| formula | case | method | total spin population on the B atoms [electrons] | total spin population on the N atoms [electrons] | total spin population on the O atoms [electrons] |
|---|---|---|---|---|---|
| h-BN | oxygen substituting for nitrogen paired with nitrogen on the boron site, at the measured lattice, charge 0, spin 1/2, about Cs symmetry | PBEsol on HSE06 geometries | 0.19 | 0.78 | 0.03 |